{"compound": "Pb2CrSbO6", "space_group": "C2/m", "method": "LDA+U", "net spin moment [μ_B/atom]": 0.30}
{"compound": "BaSrCrTaO₆", "space_group": "F4̄3m", "system": "under 8 GPa", "method": "mBJ", "remark": "not the ground state", "net spin moment [μ_B/atom]": 0.30}
{"compound": "ZrV₂S₃Se₃", "space_group": "P3m1", "method": "rVV10", "net spin moment [μ_B/atom]": 0.23}
{"compound": "NaCuAsO₄", "space_group": "I4̄", "method": "PBEsol+U", "net spin moment [μ_B/atom]": 0.15}
{"compound": "Sc₃Co", "space_group": "P6₃/mmc", "system": "at the lattice parameters of Sc₃Sn", "method": "DFT (r2SCAN)", "remark": "doubtful: the run may have ended in a false, metastable or unconverged electronic or spin state", "net spin moment [μ_B/atom]": 0.58}
{"compound": "Zn₃CoN", "space_group": "P4/mmm", "system": "ε = +2% along [001], all other strain components zero", "method": "LAK", "net spin moment [μ_B/atom]": 0.26}
{"compound": "Ba₂TiMnSe₆", "space_group": "P3̄m1", "system": "ε_biax = +2.25% in the (0001) plane", "method": "DFT (r2SCAN)", "remark": "not the ground state", "net spin moment [μ_B/atom]": 0.30}
{"compound": "LaMn₂Ga₂", "space_group": "I4/mmm", "method": "DFT (PBEsol)", "remark": "not the ground state", "net spin moment [μ_B/atom]": 0.96}
{"compound": "TiVNb₂O₈", "space_group": "Immm", "method": "PBEsol+SOC", "net spin moment [μ_B/atom]": 0.22}
{"compound": "CsCoO₂", "space_group": "P4/nmm", "method": "DFT (r2SCAN)", "remark": "not the ground state", "net spin moment [μ_B/atom]": 1.00}
{"compound": "inverse Heusler Ti₂CoAl", "method": "DFT (LDA)", "net spin moment [μ_B/atom]": 0.49}
{"compound": "Ru₂Co₂PtNi", "space_group": "P4/mmm", "method": "r²SCAN+rVV10", "net spin moment [μ_B/atom]": 1.04}